According to r²SCAN, the (100) face of CdBeGe2P4 in #82 (top layer half a layer of P, then P) has a theoretical gap at face of 1.25 eV.

According to r²SCAN, the (110) face of Hf3Ba2O8 in #12 (top layer O, then O and Ba) has a theoretical gap at face of 4.08 eV.

At the r2SCAN+rVV10 level, the (001) face of C9H11Cd2NO13 in #2 (top layer H, then 2 H (out of H2O), half a layer of H, O (out of H2O), O, HO and Cd) shows a theoretical gap at face of 3.28 eV.

At the r²SCAN level, the (10-10) face of Ru2PtBa6O12Cl2 in #164 (top layer Ba3OCl, then O) shows a theoretical gap at face of 1.18 eV.

According to r²SCAN, the (010) face of kieserite-type ZnSeO4·H2O (top layer half a layer of Zn, then 2 O) has a theoretical gap at face of 3.68 eV.

According to r²SCAN, the (10-11) face of Ba2H3Br in #164 (top layer half a layer of H, then H and Ba) has a theoretical gap at face of 2.65 eV.

According to r²SCAN, the (101) face of BeLiAs in #129 (top layer Li, then Be) has a theoretical gap at face of 1.42 eV.

At the r²SCAN level, the (101) face of Mn2BaP2 in #139 (top layer half a layer of Ba, then Mn) shows a theoretical gap at face of 0.46 eV.

At the r2SCAN+rVV10 level, the (100) surface of InAlCl4 in Pnma (ending in Cl over AlCl2 and In) shows a theoretical gap at face of 4.08 eV.

At the r2SCAN+U level, the (0001) face of barium nickel tantalate (Ba3NiTa2O9) in #164 (top layer half a layer of Ni, then Ba) shows a theoretical gap at face of 2.75 eV.

At the r²SCAN level, the (001) surface of X2-Lu2SiO5 in C2/c (ending in Lu over O and O) shows a theoretical gap at face of 4.54 eV.

According to r2SCAN+rVV10, the (100) face of Rb2Se5 in #19 (top layer half a layer of Se, then Rb) has a theoretical gap at face of 0.25 eV.

According to r²SCAN, the (100) face of ordered Mg0.25Zn0.75S in #215 (top layer half a layer of Zn, then 2 S) has a theoretical gap at face of 2.94 eV.

At the r²SCAN level, the (001) face of Zn2Ge2AsP3 in #5 (top layer half a layer of As, then Zn) shows a theoretical gap at face of 0.89 eV.

According to r²SCAN, the (110) face of monoclinic MoGd2O6 (top layer O, then O, O, Mo, 2 O, Gd and O) has a theoretical gap at face of 2.42 eV.

At the r2SCAN+U level, the (10-11) face of NiMnSe2O8 in #164 (top layer half a layer of Ni, then 2 O) shows a theoretical gap at face of 2.12 eV.